Simulation summary

With DFT-r2SCAN, we obtain for Ca2LuNbO6 in P21/c a heat of formation of -3.4 eV/atom.
Calculations on Eu3Ge5 in Cmcm with DFT-r2SCAN yield a heat of formation of -0.7 eV/atom.